First-principles data

SiO2(101) (α-cristobalite, 4.9 single silanols/nm²), band of the O-H stretch of hydrogen-bonded OH bonded to Si (the 3rd highest in wavenumber of 3 such; one mode per cell) at the reacting site after the step O-H* + Si(nPr)(OMe)3 → O-Si(nPr)(OMe)2* + MeOH, 1.6 nm² cell; PBEsol (remark: not checked against measurements; the product may have lower forms; rough, from few k-points); per-cell infrared absorption intensity summed over x and y in the surface plane: 1700 km/mol
clean, 2×1-reconstructed (001) face of silicon, band of the rock of PH2 bonded to Si (one mode per cell) at the reacting site after the step PH3(g) → PH2* + H* (at the two atoms of one dimer (bare Si and bare Ge)), 2.4 nm² cell; PBEsol (remark: not checked against measurements; the product may have lower forms); surface-normal component of the infrared intensity per cell: 2.7 km/mol